TPSS predicts that an alpha-Na2MgPb(10-10) slab (8.9 Å thin film) (remark: doubtful: it includes the strain energy of another functional's geometry) has an E_surf of 0.57 J/m^2.